DFT results

We ran EAM (force field) on NiAg2 in Immm and found that its K_0 is 119 GPa.